Calculated properties

According to RPBE on rescaled r²SCAN geometries, brittle cleavage along a (001) sheet of In solutes occupying Si lattice sites in MoSi2 (space group No. 139) (C11b-type structure, In coverage 2.44 nm⁻² (1 per 4 in-plane primitive cells), neutral supercell, cut across a 1.33 Å interplanar gap, both faces Si-terminated) (remark: not checked against measurements; may be of another magnetic state) has a change in the relaxed work of separation per In atom (its segregation energy from the crystal to the new surface, negative if it embrittles) of -2.57 eV, a relative change in the relaxed work of separation (from the pure crystal's) of -22.7 % and a relaxed work of separation (both faces together) of 3.36 J/m².
According to r²SCAN+rVV10//rev-vdW-DF2, the forward reaction hfac* + O* → CF3C(O)CC(CF3)O* + OH* on the (100) surface of Rh (hfac: hexafluoroacetylacetonate) (remark: the same calculation in rev-vdW-DF2 missed its lab check; the barrier may be too low, as DFT didn't follow the whole path) has an activation barrier from the separately adsorbed reactants of 1.28 eV.
At the r²SCAN ΔSCF on r²SCAN+rVV10 geometries level, an In atom (in C2H6In; bonded to 2 C, and to 2 O of the surface) of the adsorbed product of the step O-H* + InMe3 → O-InMe2* + CH4 on hydroxylated hexagonal La2O3(0001) (10.0 OH/nm²) (surface coverage 0.83 nm⁻²) (remark: its lab check passed, but had no case like this; one of several forms of this termination; the surface is metastable, as it has a lower form; its calibration, in a metal, may not carry over; the product may have lower forms; a little less sure, as it converged slowly) shows a core-level In 3d5/2 binding energy (from the vacuum level of the adsorbate-free surface, calibrated to one measured line) of 448.19 eV.
At the r²SCAN+rVV10//rev-vdW-DF2 level, the reaction CH3CH2I* → C2H5* + I* on Ru(0001) precovered with 1.3 hfac per nm² (1.59 nm² cell, hfac: hexafluoroacetylacetonate) (remark: the same calculation in rev-vdW-DF2 missed its lab check on clean surfaces' barriers; further bonds break past the saddle) shows an activation barrier from the adsorbed reactant of 0.30 eV and a reverse activation barrier from the separately adsorbed products of 2.04 eV.
At the PBEsol on r²SCAN geometries level, vanadium diffusing by the vacancy mechanism in TiSi2 (space group No. 63) (on the Ti site, paired with a V_Ti, axes a < c < b) (remark: the same calculation in r2SCAN missed its lab check; an upper bound) shows an activation energy of diffusion at a fixed vacancy concentration of 4.67 eV.
According to r²SCAN-D4/SMD//B3LYP-D4, the cleavage of the Si–O bond by aqueous F⁻ in the SiF3-OSiH3 cluster model of SiO2 (2 additional explicit water molecules, 1 M etchant, associative mechanism) (remark: this method missed its lab check) has a Gibbs energy of the first intermediate relative to the separated reactants (adduct, 25 °C) of -48.0 kJ/mol, a Gibbs energy of the second transition state relative to the separated reactants (Si-O forms, 25 °C) of -30.3 kJ/mol, a Gibbs energy of the second intermediate relative to the separated reactants (adduct, 25 °C) of -37.6 kJ/mol, a Gibbs energy of the third transition state relative to the separated reactants (2 H transfers, 25 °C) of -11.1 kJ/mol, a Gibbs energy of the third intermediate relative to the separated reactants (adduct, 25 °C) of -18.2 kJ/mol and a Gibbs energy of the fourth transition state relative to the separated reactants (Si-O breaks, 25 °C) of -18.1 kJ/mol.
At the HSE06 hybrid DFT level, tin at the selenium position in ordered Mg0.25Zn0.75Se (space group No. 215) (atomically ordered alloy) (remark: this charge state isn't settled) shows a distance from the Sn atom to its nearest neighbour, Se (charge +4) of 2.69 Å, a displacement of the Sn atom from the lattice site (charge +4) of 1.73 Å, a distance from the Sn atom to its nearest neighbour, Se (charge +3) of 2.80 Å, a displacement of the Sn atom from the lattice site (charge +3) of 1.43 Å, a distance from the Sn atom to its nearest neighbour, Zn (charge +2) of 2.64 Å and a displacement of the Sn atom from the lattice site (charge +2) of 1.06 Å.
At the HSE06 on r²SCAN geometries level, an In atom (bonded to 7 O; to 6 O without the defect; 3.12 Å from the defect) at interstitial H (charge -1; as a hydroxyl; nearest metals Zn at 2.6 Å, In at 2.8 Å, Ga at 2.8 Å, In at 2.8 Å and Zn at 2.9 Å) in amorphous In-Ga-Zn-O (In:Ga:Zn = 3:1:2) (remark: such values missed their lab check, which had only other elements; a learned potential made the glass; it may ionize in a larger cell; metals trap two of the electrons, and in HSE06 such forms are almost never as stable as charge +1; the sign means little, as η is near 1) shows a quadrupole coupling C_Q of ¹¹⁵In of -219 MHz.
At the RPBE//rev-vdW-DF2 level, Al(CH3)* + H* → CH4* + Al* on NiAl(100) (Al termination) (remark: this method puts whole depositions too far uphill) shows a reaction energy (each species adsorbed separately) of 0.41 eV.
According to ωB97M-V/C-PCM//B3LYP-D4, the aqueous oxidation of the In-As bond of In(OH)2(H2O)-AsH2 (a cluster model of InAs) by H2O2 (3 further explicit waters, etchant at 1 mol/L, multistep oxidation) (remark: this method missed its lab check; includes the metal's uptake of water; the metal may hold too few waters) has a Gibbs energy of the intermediate relative to the separated reactants (with the bond whole and no new group other than water on the metal after the oxidant has split, 25 °C) of -256.8 kJ/mol and a Gibbs energy of the second transition state relative to the separated reactants (In-As breaks, 25 °C) of -264.7 kJ/mol.
According to r2SCAN meta-GGA, a pair made of beryllium at the gallium position and the gallium vacancy in wurtzite GaN (spin state with total moment 2 μB for defect charge +2 and 1 μB for defect charge +1) (remark: the same atoms are lower as another defect; such values missed their lab check) has an effective phonon energy (charge +2, along the +2/+1 configuration coordinate) of 33 meV, a relaxation energy (charge +1, from the geometry of charge +2) of 0.59 eV, a Huang Rhys factor (charge +1, from the geometry of charge +2) of 15, an effective phonon energy (charge +1, along the +2/+1 configuration coordinate) of 33 meV and an emission width at 0 K (electron capture at charge +2) of 0.38 eV.
At the ωB97M-V/SMD//B3LYP-D4 level, the second transition state (TS2) in the mechanism by which HF cleaves the Ti–O bond of Ti(OH)3-OTi(OH)3 (a cluster representing TiO2) in water (6 further explicit waters, etchant at 1 mol/L, a path on which the metal first binds the new group; at this point: Ti-O breaks) shows a Ti-O Wiberg bond order (bond to the leaving group) of 0.04, an intrinsic atomic orbital charge on the central Ti of 1.43 e and an intrinsic atomic orbital charge on the leaving O of -0.69 e.